First-principles data

## rearranged amorphous SiO₂ with F, one impact of a neutral 50 eV Ar atom, 30° off-normal incidence, trajectory 1.24 Å from O 2.6 Å beneath the top and 1.90 Å from Si 4.0 Å beneath the top, 0 K substrate, depths referenced to the uppermost host atom, positive downward, negative above it
r2SCAN molecular dynamics results
remark: one trajectory, not a mean; a learned potential made the glass
instantaneous slab kinetic energy (t = 26.2 fs): 0.61 eV
instantaneous slab kinetic energy (t = 29.8 fs): 2.84 eV
instantaneous slab kinetic energy (t = 45 fs): 5.14 eV
instantaneous slab kinetic energy (t = 65.4 fs): 9.12 eV
instantaneous slab kinetic energy (t = 94.7 fs): 10.10 eV
instantaneous slab kinetic energy (t = 117.7 fs): 10.12 eV

## clean W(110) surface, one impact of a neutral 50 eV Ar atom, normally incident on a substrate at 0 K, aimed 0.1 Å off the center of the widest hollow among the outermost atoms, along a line 1.57 and 1.73 Å from two top-layer tungsten atoms, depths from the outermost substrate atom, negative on the vacuum side
r2SCAN molecular dynamics results
remark: one trajectory, not a mean
instantaneous slab kinetic energy (t = 141.6 fs): 9.15 eV
instantaneous slab kinetic energy (t = 183.2 fs): 12.40 eV
instantaneous slab kinetic energy (t = 602.8 fs): 11.75 eV

## hydroxylated monoclinic HfO2(-111), with 2.3 terminal OH, 2.3 bridging OH and 2.3 H2O per nm², one impact of a neutral 25 eV Ar atom, incident along the normal, on a line that passes 1.16 Å from H 0.2 Å above the top and 1.18 Å from O 0.3 Å below the top, slab at 0 K, depths below the host's highest atom, negative above it
r2SCAN molecular dynamics results
remark: the total energy wasn't well conserved; one trajectory, not a mean
instantaneous slab kinetic energy (t = 129.5 fs): 7.59 eV
instantaneous slab kinetic energy (t = 170.2 fs): 6.88 eV
instantaneous slab kinetic energy (t = 454 fs): 6.56 eV

## p(2×2)-reconstructed clean Si(100) with buckled dimers, one impact of a neutral 50 eV Ar atom, polar angle 75° from the surface normal, flight line 0.90 Å from Si at the top and 1.96 Å from Si 0.7 Å down from the top, slab temperature 0 K, depth = distance below the highest host atom, negative if above
r2SCAN molecular dynamics results
remark: one trajectory, not a mean
instantaneous slab kinetic energy (t = 573.3 fs): 1.98 eV